First-principles data

half-Heusler TaCoSn, (1 1 0) slab, 10.4 Å thin film
functional: r²SCAN
γ_surf: 2.41 J/m^2

monoclinic In2Ga2S5Se (C2), (1 0 0) slab, 4.6 Å thin film
functional: r²SCAN
γ_surf: 0.35 J/m^2